First-principles data

surface reaction H₂(ad) → 2 H(ad) on Ru(0001) with coadsorbed CO (9.8 nm⁻²), A = 1.02 nm² by RPBE//rev-vdW-DF2 (remark: not checked against measurements) -> surface reaction energy ΔE, each adsorbate in its own cell -0.58 eV
dissociation step *CHC(O)CF(O)O → *CHCO + *OCFO on the (111) facet of Cu by RPBE//rev-vdW-DF2 (remark: not checked against measurements) -> surface reaction energy ΔE, each adsorbate in its own cell -1.99 eV
reaction Al(CH3CH(CH2)CH3)3Cl* + NiCl* → Al(CH3CH(CH2)CH3)2Cl* + Ni(CH3CH(CH2)CH3)Cl* on Al/Ni-terminated NiAl(110) by rev-vdW-DF2 (remark: this method puts whole depositions too far uphill) -> surface reaction energy ΔE, each adsorbate in its own cell -1.03 eV
reaction Ti(N(CH3)2)(NH)* → Ti(N(CH3)2)* + NH* on N/Ti-terminated TiN(100) by r²SCAN+rVV10//rev-vdW-DF2 (remark: this method puts whole depositions too far uphill) -> surface reaction energy ΔE, each adsorbate in its own cell 2.34 eV
surface reaction SiF₂(ads) → SiF(ads) + F(ads) on C49-TiSi₂(021) with Si termination (lattice parameters a < c < b) by rev-vdW-DF2 (remark: not checked against measurements) -> surface reaction energy ΔE, each adsorbate in its own cell -0.11 eV
cyclo[C(CHCH₃)CHCHCHCH](a) → cyclo[C(CCH₃)CHCHCHCH](a) + H(a) step on a CoSi₂(111) slab with Si termination by optB88-vdW//rev-vdW-DF2 (remark: not checked against measurements) -> surface reaction energy ΔE, each adsorbate in its own cell 0.50 eV
a-HfO₂ slab with 6.7 surface OH per nm², reaction O-H* + Hf(NMe2)4 → O-Hf(NMe2)3* + HNMe2 (Hf(NMe2)4 = tetrakis(dimethylamido)hafnium) at a full inhibitor layer of hexanethiol (bound by HexSH + OH* → C6H13S* + H2O; 4.2 per nm²), less one molecule per cell,, supercell area of 1.19 nm² by optB88-vdW//r²SCAN+rVV10 (remark: not checked against measurements; one patch of a glass that a learned potential made; the separated products may be too high) -> reaction energy including product desorption, relative to the separated reactants -0.23 eV
dissociation step *CHCHO → *HCO + *CH on the (111) facet of Mo by RPBE//rev-vdW-DF2 (remark: not checked against measurements) -> surface reaction energy ΔE, each adsorbate in its own cell 0.55 eV
amorphous SiO2 with 4.1 OH per nm², reaction GeH4 → GeH3* + H* (with the H going to the surface's O, opening one of the surface's Si-O bonds), 1.45 nm² cell by r²SCAN+rVV10 (remark: not checked against measurements; one patch of a glass that a learned potential made; the reference surface relaxed to a lower form; the slab has a lower form) -> E(adsorbed products) − E(separated reactants) 0.47 eV
surface reaction CH₃CH(CH₂)NCHCHNCH(CH₃)CH₃* → CH₃CH(CH₃)NCHCHNC(CH₂)CH₃* + H* on the Ni-terminated δ-Ni₂Si(100) surface (axes b < a < c) by r²SCAN+rVV10//rev-vdW-DF2 (remark: not checked against measurements) -> surface reaction energy ΔE, each adsorbate in its own cell -0.46 eV
Al(C₂H₅)Cl₂(ads) → AlCl₂(ads) + C₂H₅(ads) on mixed-terminated (Al/Co) CoAl(110) by rev-vdW-DF2 (remark: this method puts whole depositions too far uphill) -> surface reaction energy ΔE, each adsorbate in its own cell -0.26 eV
decomposition of surface-bound SiHF to surface-bound SiF and hydrogen adatom on W(110) by r²SCAN+rVV10//rev-vdW-DF2 (remark: not checked against measurements) -> surface reaction energy ΔE, each adsorbate in its own cell -0.53 eV